Simulation summary

crystal  symmetry  functional  result
C5H5Br3GaN  P21/c  r2SCAN+rVV10  nearest neighbours (H–C) 1.08 Å; nearest neighbours (N–C) 1.34 Å; nearest neighbours (N–Ga) 1.98 Å; nearest neighbours (Ga–Br) 2.31 Å
C7H7AgO3S  P21/c, monoclinic  r2SCAN+rVV10  nearest neighbours (H–C) 1.08 Å; nearest neighbours (C–C) 1.39 Å; nearest neighbours (O–S) 1.46 Å; nearest neighbours (Ag–O) 2.35 Å
C16H10BrNO3  P-1, triclinic  r2SCAN+rVV10  nearest neighbours (H–N) 1.02 Å; nearest neighbours (C–H) 1.08 Å; nearest neighbours (C–O) 1.22 Å; nearest neighbours (C–C) 1.35 Å; nearest neighbours (C–Br) 1.91 Å
BaZnCo2F8  P-1, triclinic  r2SCAN+U  nearest neighbours (Co–F) 1.94 Å; nearest neighbours (Zn–F) 2.00 Å; nearest neighbours (Ba–F) 2.57 Å
MgCr2O7  P21  r2SCAN meta-GGA  nearest neighbours (Cr–O) 1.56 Å; nearest neighbours (Mg–O) 2.00 Å
Ni4Al3Si  R3, rhombohedral  r2SCAN meta-GGA  nearest neighbours (Ni–Si) 2.28 Å; nearest neighbours (Ni–Al) 2.40 Å
Ca7ZrN6  Ibam  r2SCAN meta-GGA  nearest neighbours (Zr–N) 2.07 Å; nearest neighbours (Ca–N) 2.35 Å
Li4AsF  Cmc21  r2SCAN meta-GGA  nearest neighbours (Li–F) 1.85 Å; nearest neighbours (Li–As) 2.56 Å
CsKRuO4  P21/m, monoclinic  r2SCAN meta-GGA  nearest neighbours (Ru–O) 1.76 Å; nearest neighbours (K–O) 2.70 Å; nearest neighbours (Cs–O) 3.17 Å
IrPt3  P4/nmm  r2SCAN meta-GGA  nearest neighbours (Ir–Ir) 2.66 Å; nearest neighbours (Pt–Pt) 2.76 Å
C28H29NO5  P1, triclinic  r2SCAN+rVV10  nearest neighbours (C–H) 1.08 Å; nearest neighbours (C–O) 1.22 Å; nearest neighbours (C–C) 1.33 Å; nearest neighbours (C–N) 1.38 Å
ZnAl8  I4/mmm, tetragonal  r2SCAN meta-GGA  nearest neighbours (Al–Al) 2.80 Å; nearest neighbours (Zn–Al) 2.81 Å